DFT results

r2SCAN shifted to the HSE06 gap predicts that BeCsH$_3$ in C2/m has a direct absorption onset at α = 1 μm⁻¹ of 5.68 eV, a calculated optical absorption onset relative to E$_g$ of 0.48 eV, a direct absorption onset at α = 10 μm⁻¹ of 6.15 eV, a direct absorption coefficient at 589 nm of 0.00 per μm and an ideal solar cell efficiency η (thickness L = 0.5 μm, direct absorption) of 0.0 %. r2SCAN+rVV10 shifted to the HSE06 gap predicts that C7H6ClNS in P-1 has a direct absorption onset at α = 1 μm⁻¹ of 3.20 eV, a calculated optical absorption onset relative to E$_g$ of 0.04 eV, a direct absorption onset at α = 10 μm⁻¹ of 3.28 eV, a direct absorption coefficient at 589 nm of 0.00 per μm and an ideal solar cell efficiency η (thickness L = 0.5 μm, direct absorption) of 2.8 %. r2SCAN+rVV10 shifted to the HSE06 gap predicts that Cl$_6$CsKPd in P312 has a direct absorption onset at α = 1 μm⁻¹ of 3.01 eV, a calculated optical absorption onset relative to E$_g$ of 0.12 eV, a direct absorption onset at α = 10 μm⁻¹ of 3.30 eV, a direct absorption coefficient at 589 nm of 0.00 per μm and an ideal solar cell efficiency η (thickness L = 0.5 μm, direct absorption) of 4.5 %. r2SCAN+U shifted to the HSE06 gap gives O$_4$TiV in C2/m a direct absorption onset at α = 1 μm⁻¹ of 2.78 eV, a calculated optical absorption onset relative to E$_g$ of 0.08 eV, a direct absorption onset at α = 10 μm⁻¹ of 4.92 eV, a direct absorption coefficient at 589 nm of 0.00 per μm and an ideal solar cell efficiency η (thickness L = 0.5 μm, direct absorption) of 7.1 %.